{"compound": "OH-terminated α-cristobalite SiO2(101) bearing 4.9 single Si–OH groups per square nanometer", "system": "adsorbed product of the step O-Zr(NEtMe)3* + NH3 → O-Zr(NH2)(NEtMe)2* + HNEtMe (earlier: Zr(NEtMe)4 binds at O-H and loses NEtMe as HNEtMe), at a coverage of 0.61/nm²", "method": "r2SCAN on r2SCAN+rVV10 geometries", "remark": "the product may have lower forms", "ΔE_vac relative to the adsorbate-free surface [eV]": -0.49}
{"compound": "amorphous InGaZnO4 surface at a coverage of 6.9 OH per nm²", "system": "intact adsorbed H2O2, at a coverage of 0.86/nm²", "method": "r2SCAN on r2SCAN+rVV10 geometries", "remark": "one small patch, and a learned potential made the glass; the surface is metastable, as it has a lower form", "ΔE_vac relative to the adsorbate-free surface [eV]": -0.05}